tetragonal Ta₈Pt(100) (space group I4/mmm) (9.6 Å thick film) was studied in GGA-PBEsol, where its electron work function equals 4.05 eV. Within GGA-PBEsol, a (11-20) film of PdAuCuSn2 (about 9 Å thick (on the ordered crystal's own axes)) is found to have an electron work function of 4.54 eV. Within HISS, the (110) surface of Fe2CoPtNi2 (space group P4mm) (7.3 Å film) is found to have an electron work function of 4.39 eV. Within rVV10, a 2D sheet of monoclinic Ti₂SnPtSe₈ (space group C2/m) (2-layer) is found to have an electron work function of 5.60 eV. The (100) surface of Au2InSn (space group Pmmn) (6.4 Å film) was studied in r2SCAN+SOC, where its electron work function equals 4.36 eV. tetragonal Ni₃Ge(100) (space group I4/mmm) (7.2 Å thick film) was studied in rev-vdW-DF2, where its electron work function equals 5.02 eV. hexagonal CaNiSi₂(112̄0) (space group P6₃/mmc) (5.8 Å thick film) was studied in HSE, where its electron work function equals 3.82 eV. A (001) surface slab of CeSbTe (approximately 9 Å thick) was studied in WC, where its electron work function equals 4.49 eV. A (010) surface slab of Sr₅Si₄ (thickness ≈ 7 Å, La substituted for the outermost Sr) was studied in mBEEF, where its electron work function equals 3.47 eV. tetragonal IrPd₂Zn₅(100) (space group I4/mmm) (7.8 Å thick film) was studied in r²SCAN, where its electron work function equals 4.47 eV. Within GGA-PBEsol, the (001) surface of V2Pd5 (space group C2/c) (10.5 Å film) is found to have an electron work function of 4.45 eV. Within HSE, the (001) surface of ScVSb (space group Pnma) (12.6 Å film) is found to have an electron work function of 3.63 eV. cubic ScAgZnAl(110) (space group F4̄3m) (6.8 Å thick film) was studied in optPBE-vdW, where its electron work function equals 4.27 eV. The (11-20) surface of ScVB4 (space group P6/mmm) (7.6 Å film) was studied in GGA-PBEsol, where its electron work function equals 4.64 eV. monoclinic RhCuSe₄(100) (space group P2/m) (4.8 Å thick film) was studied in GGA-PBEsol, where its electron work function equals 5.31 eV. Within HSE, orthorhombic iridium monoboride(100) (space group Cmcm) (6.0 Å thick film) is found to have an electron work function of 4.98 eV. Within MVS, a (010) film of Nb3Mo2Ru (about 14 Å thick ({110} on the underlying cubic axes)) is found to have an electron work function of 4.35 eV. tetragonal CaNi₄Sn₆(100) (space group I4̄2m) (10.1 Å thick film) was studied in SOGGA, where its electron work function equals 4.23 eV. Within HSE, a (001) surface slab of MgIn₈ (thickness ≈ 10 Å, Ga substituted for the outermost In) (remark: doubtful) is found to have an electron work function of 3.99 eV. Within HSEsol, a (100) surface slab of Nb₂In₅ (thickness ≈ 10 Å, Ga substituted for the outermost In) is found to have an electron work function of 4.03 eV. Within HSEsol, tetragonal Pd₄Ag₃Ga(100) (space group I4/mmm) (4.2 Å thick film) (remark: doubtful) is found to have an electron work function of 4.72 eV. orthorhombic ScIrAl₂(001) (space group Cmcm) (7.0 Å thick film) was studied in HSE, where its electron work function equals 4.01 eV. orthorhombic WSnS₃Se(110) (space group Imm2) (10.2 Å thick film) was studied in HSE, where its electron work function equals 5.67 eV. Within GGA-PBEsol, the (11-20) surface of Ti4C3O (space group R-3m) (6.1 Å film) is found to have an electron work function of 3.69 eV.